Computed values

formula  symmetry  method  result
SiF2  Cmcm, orthorhombic  r2SCAN with independent particles and HSE06's gap  ion-clamped dielectric constant within the independent-particle approximation (IPA) 2.62; theoretical maximum solar cell efficiency for a film 500 nm thick 3.9 %; α at λ = 589 nm 0.00 per μm
CuBaO2  Cmcm, orthorhombic  r2SCAN+U with independent particles and r2SCAN+U's gap  ion-clamped dielectric constant within the independent-particle approximation (IPA) 5.57; α at λ = 589 nm 43.85 per μm
CuNa4O3  Immm, orthorhombic  r2SCAN+U with independent particles and r2SCAN+U's gap  ion-clamped dielectric constant within the independent-particle approximation (IPA) 4.04; α at λ = 589 nm 22.39 per μm
alpha-Ti3O5  -  r2SCAN+U with independent particles and r2SCAN+U's gap  ion-clamped dielectric constant within the independent-particle approximation (IPA) 8.85; α at λ = 589 nm 13.07 per μm; theoretical maximum solar cell efficiency for a film 30 nm thick 10.3 %
MoFeO3  R-3, rhombohedral  r2SCAN+U with independent particles and r2SCAN+U's gap  ion-clamped dielectric constant within the independent-particle approximation (IPA) 6.92; α at λ = 589 nm 15.45 per μm; theoretical maximum solar cell efficiency for a film 30 nm thick 16.5 %
MoNbO4  I4_1md, tetragonal  r2SCAN+U with independent particles and r2SCAN+U's gap  ion-clamped dielectric constant within the independent-particle approximation (IPA) 6.73; α at λ = 589 nm 13.70 per μm; theoretical maximum solar cell efficiency for a film 30 nm thick 14.2 %